compound, space group, method, remark, result
La2Fe2C3, #12, r²SCAN, "With all its spins parallel, the crystal lies 112 meV per spin above this order in r2SCAN, which is far less than in the model. So its spins don't follow the model, and none of these values can be relied on", site-averaged Fe spin moment (incl. induced contributions) 1.74 μB
Ca3Au5Ga6, #59, r²SCAN, -, Ca 3d projected DOS at the Fermi level (states/eV per Ca atom) 0.34; Au 5d projected DOS at the Fermi level (states/eV per Au atom) 0.086; Ga 4s projected DOS at the Fermi level (states/eV per Ga atom) 0.054; Ga 4p projected DOS at the Fermi level (states/eV per Ga atom) 0.41
SrCuAlS3, P21/m, r²SCAN, -, effective mass of electrons 0.56 m_e
Li2YInBr6, R3, r2SCAN+rVV10, -, effective mass of electrons 5.30 m_e
Al2SeSBr2, Cm, r2SCAN+rVV10 shifted to the HSE06 gap, -, static index of refraction (electronic only) 2.00; electronic part of the relative permittivity (ε_el) 4.00; refractive index n (λ = 589 nm) 2.05; optical anisotropy Δn in the long-wavelength limit 0.089; birefringence at 589 nm 0.095; V_d 27
Li4NdTm3Se8, #166, r²SCAN, -, energy above the convex hull 7 meV atom⁻¹; mass density 5.90 g/cm3
LiMgScBr6, #163, r2SCAN+rVV10 shifted to the HSE06 gap, -, refractive index at 589 nm (E ⊥ c) 1.98; refractive index for 589 nm light polarised parallel to the c-axis 1.96
CaAg2SbS4, #119, r²SCAN, -, optical absorption per unit volume of a small spherical particle in water between 400 and 700 nm 15 μm²/μm³; optical absorption per unit volume of a small spherical particle in water between 700 and 1350 nm 8.6 μm²/μm³